compound	space group	functional	result
KNiFeCl6	P21/m	r2SCAN+U+rVV10	magnetic moment 0.00 μ_B/atom
CsBaGaBi2	Ima2	r2SCAN+rVV10	magnetic moment 0.00 μ_B/atom
Fe3Ir3Ga2	P4/mmm	r²SCAN	largest local moment 3.17 Bohr magnetons; magnetisation μ_0M 1.06 T; unsigned degree of spin polarisation at E_F 35 %; energy advantage of parallel spin alignment over the best alternative arrangement 11 meV per magnetic atom
Li2WO4	C2/c	HSE	calculated smallest direct band-gap energy E_g,dir 6.60 eV